{"compound": "180°-twisted (antiparallel) SnS2 bilayer whose stacking slides from AbC AcB to AbC BaC", "system": "out-of-plane pressure of 8 GPa, stacking labeled bottom to top, anions in uppercase", "method": "LDA", "remark": "not checked against measurements", "2D elastic constant C11 of one layer [N/m]": 77.5, "2D elastic constant C12 of one layer [N/m]": 18.6}
{"compound": "parallel InSe bilayer along the AbbA BccB → AbbA CaaC sliding path", "system": "stacking order: bottom → top, anions: uppercase", "method": "LDA", "remark": "not checked against measurements", "2D elastic constant C11 of one layer [N/m]": 57.5, "2D elastic constant C12 of one layer [N/m]": 16.5}